Simulation summary

- CaCuP2 (Fmm2): r²SCAN absorptive part of the interband relative permittivity at 0.5 eV 31, absorptive part of the interband relative permittivity at 0.75 eV 17, absorptive part of the interband relative permittivity at 1 eV 15, absorptive part of the interband relative permittivity at 1.25 eV 14, absorptive part of the interband relative permittivity at 1.5 eV 12, absorptive part of the interband relative permittivity at 2 eV 5.6
- ThBC (P4122): r²SCAN absorptive part of the interband relative permittivity at 3 eV 5.9, absorptive part of the interband relative permittivity at 5 eV 7.4
- Pt2GaSn (P21/m): r²SCAN absorptive part of the interband relative permittivity at 3 eV 11, absorptive part of the interband relative permittivity at 5 eV 9.7
- CaAu4Sb (F-43m): r²SCAN absorptive part of the interband relative permittivity at 3 eV 19, absorptive part of the interband relative permittivity at 5 eV 7.0
- BaCoGa3 (Pm-3m): r²SCAN absorptive part of the interband relative permittivity at 0.5 eV 38, absorptive part of the interband relative permittivity at 0.75 eV 27, absorptive part of the interband relative permittivity at 1 eV 23, absorptive part of the interband relative permittivity at 1.25 eV 24, absorptive part of the interband relative permittivity at 1.5 eV 21, absorptive part of the interband relative permittivity at 2 eV 22
- Ca2Ir12P7 (P-3): r²SCAN absorptive part of the interband relative permittivity at 3 eV 19, absorptive part of the interband relative permittivity at 5 eV 9.9
- Mg5Ga (P-6m2): r²SCAN absorptive part of the interband relative permittivity at 0.5 eV 140, absorptive part of the interband relative permittivity at 0.75 eV 114, absorptive part of the interband relative permittivity at 1 eV 69, absorptive part of the interband relative permittivity at 1.25 eV 50, absorptive part of the interband relative permittivity at 1.5 eV 30, absorptive part of the interband relative permittivity at 2 eV 12
- Ti4GeC2Bi (P-6m2): r²SCAN absorptive part of the interband relative permittivity at 3 eV 14, absorptive part of the interband relative permittivity at 5 eV 12
- TiRhPdGe (I-4m2): r²SCAN absorptive part of the interband relative permittivity at 3 eV 20, absorptive part of the interband relative permittivity at 5 eV 8.2
- Ca3RhZn8 (R3m): r²SCAN absorptive part of the interband relative permittivity at 3 eV 11, absorptive part of the interband relative permittivity at 5 eV 5.8
- Ba4Hg3In (I4/mmm): r²SCAN absorptive part of the interband relative permittivity at 0.5 eV 58, absorptive part of the interband relative permittivity at 0.75 eV 35, absorptive part of the interband relative permittivity at 1 eV 27, absorptive part of the interband relative permittivity at 1.25 eV 21, absorptive part of the interband relative permittivity at 1.5 eV 15, absorptive part of the interband relative permittivity at 2 eV 11
- Ni2SbSe3 (R-3m): r²SCAN+rVV10 absorptive part of the interband relative permittivity at 0.5 eV 79, absorptive part of the interband relative permittivity at 0.75 eV 54, absorptive part of the interband relative permittivity at 1 eV 33, absorptive part of the interband relative permittivity at 1.25 eV 31, absorptive part of the interband relative permittivity at 1.5 eV 27, absorptive part of the interband relative permittivity at 2 eV 17
- SrMgAg4Al2 (R-3m): r²SCAN absorptive part of the interband relative permittivity at 0.5 eV 65, absorptive part of the interband relative permittivity at 0.75 eV 29, absorptive part of the interband relative permittivity at 1 eV 25, absorptive part of the interband relative permittivity at 1.25 eV 26, absorptive part of the interband relative permittivity at 1.5 eV 14, absorptive part of the interband relative permittivity at 2 eV 7.8
- HfZr2NbN (P4/mmm): r²SCAN absorptive part of the interband relative permittivity at 0.5 eV 24, absorptive part of the interband relative permittivity at 0.75 eV 36, absorptive part of the interband relative permittivity at 1 eV 36, absorptive part of the interband relative permittivity at 1.25 eV 40, absorptive part of the interband relative permittivity at 1.5 eV 32, absorptive part of the interband relative permittivity at 2 eV 21
- Y2RhPt3Si4 (P-4m2): r²SCAN absorptive part of the interband relative permittivity at 3 eV 11, absorptive part of the interband relative permittivity at 5 eV 8.1
- Ca2Pd4SnSb3 (P-4m2): r²SCAN absorptive part of the interband relative permittivity at 0.5 eV 60, absorptive part of the interband relative permittivity at 0.75 eV 32, absorptive part of the interband relative permittivity at 1 eV 26, absorptive part of the interband relative permittivity at 1.25 eV 22, absorptive part of the interband relative permittivity at 1.5 eV 15, absorptive part of the interband relative permittivity at 2 eV 7.3